Simulation summary

Within PBEsol, sulfur incorporated on the fluorine sublattice in rhombohedral LiF$_2$H in R$\bar{3}$m (1 in 16) (remark: doubtful: two programs disagree under PBEsol) is found to have a largest on-site spin moment of 0.165 μ_B.